First-principles data

Compound & Space group & Case & Method & Average distance from each atom to its closest neighbor [Å] & Average distance from the Ti site to its 6 nearest neighbors [Å] \\
\hline
BaB2TiO6 & No. 148 & on the lattice of BaB2HfO6 & r2SCAN meta-GGA & 1.598 & 1.985 \\